| Compound | System | Theory | Remark | Result |
|---|---|---|---|---|
| clean amorphous InGaZnO4 surface | surface Zn atom (bonded to 3 O, and to N of the adsorbate; 1.7 Å below the adsorbate-free surface's top heavy atom) beside intact adsorbed N2O, 0.86 nm⁻² coverage | r²SCAN+rVV10 | one small patch, and a learned potential made the glass | shortest bond length Zn-O 1.88 Å; longest bond length Zn-O 1.98 Å; bond length Zn-N (to the adsorbate) 2.17 Å |
| hydroxylated (0001) surface of wurtzite ZnO with 5.6 bridging OH groups per nm² | surface Zn atom (bonded to 4 O; 1.2 Å below the adsorbate-free surface's top heavy atom; one of 3 alike) beside reacted AlMe2Cl (split into C2H6Al (on O) and Cl (on Zn)), 0.92 nm⁻² coverage | r²SCAN+rVV10 | the slab has an unscreened polarization field; other products may be lower | shortest bond length Zn-O 1.99 Å; longest bond length Zn-O 2.12 Å |